First-principles data

Crystal  System  Method  ⁶⁷Zn electric quadrupole coupling e²qQ/h [MHz]  Spin density integrated over the atom's Voronoi cell [electrons]
wurtzite zinc oxide  Ag incorporated on the Zn sublattice (Ag_{Zn}), charge 0, spin 1/2, about C3v symmetry, nucleus: Zn with 4 O at 1.94 to 1.98 Å, 3.3 Å from the atom with the most spin, mean of 6 alike  r²SCAN on HSE06 geometries  -5.52  0.000